Computed values

the aqueous oxidation of the Ge-Ge bond of GeH(GeH3)2-GeH3 (a cluster model of germanium) by peracetic acid with HF, 3 further explicit waters, etchant at 1 mol/L, its parts already together, one-step oxidation; ωB97M-V/SMD//B3LYP-D4 (remark: this method missed its lab check; probably too high, as this functional overestimates saddles with a long O-O bond); electronic energy of the transition state relative to the separated reactants (2 Ge-O bonds form, Ge-Ge breaks, O-O breaks and H transfer) 101.6 kJ/mol